Calculated properties

Crystal  Space group  Theory  Fermi-level density of states [per eV per atom]
Pd₆Sn₂P  P-62m  r2SCAN  0.19
La5Zn2O2  Ima2  r2SCAN+rVV10  0.54
TiTa₄Fe₅  P4/mmm  r2SCAN  0.61
Ni₄GaSn  Pmc2₁  r2SCAN  0.34
LaAuZn3  I4mm  r2SCAN  0.71
FeCo₂Al₄  I4/mmm  r2SCAN  0.22
Y3Pd7Ge2  I4/mmm  r2SCAN  0.51
SrZn₂Sn₂  P2₁/m  r2SCAN  0.18
MgZr3Zn2  P4/mmm  r2SCAN  0.28
HfTaCu  P4/nmm  r2SCAN  0.78
La₂MgPt₃Ge₄  P-4m2  r2SCAN  0.39
Ta₃Nb₂Ir  Cmmm  r2SCAN  0.48
L11 CoPt  R-3m  r2SCAN  0.87
La2Pt3Zn4Ga  P-4m2  r2SCAN  0.48
GdZrSb  I4/mmm  r2SCAN+rVV10  0.61
YCu2GaAl  Imm2  r2SCAN  0.48
Co₂Rh₃  C2/m  r2SCAN  1.12
Sr₂Ir₄InSb₃  P-4m2  r2SCAN  0.48
W₂CrMn₅B₂  P4/mbm  r2SCAN  0.57
VCuZn  I4mm  r2SCAN  0.42
ordered Hf₀.₅Ti₀.₅Ga  I4₁md  r2SCAN  0.35
CaYZnAl  P4mm  r2SCAN  0.46
SrIr₄Zn₈  I4/mmm  r2SCAN  0.35
Ca₅Ga₂Al₃Sn  P-6m2  r2SCAN  0.38